RPBE on rescaled r²SCAN geometries gives brittle cleavage along a (0001) sheet of Mo solutes occupying Ru lattice sites in Ru (ruthenium) (P63/mmc) (3.95 Mo per nm² or 1 per 4 primitive cells of the plane, neutral cell, cut between atomic planes 2.13 Å apart) (remark: not checked against measurements) a change in work of separation per Mo solute atom vs. the undoped crystal, without surface relaxation of 0.12 eV, a rigid-block cohesive strength estimated at the separation of maximum traction in r2SCAN of 35.0 GPa and a relative change in cohesive strength vs. the pure crystal (estimated at the r2SCAN peak-stress separation) of 0.2 %.